Compound, Space group, Case, Method, Result
monoclinic NbTaLa2O8, P2, -, PBEsol, formation energy per atom -3.30 eV per atom
alpha-lead fluoride, -, +3.6% biaxial strain in the (001) plane, LDA, orientationally averaged effective hole mass (harmonic average) 1.928 mₑ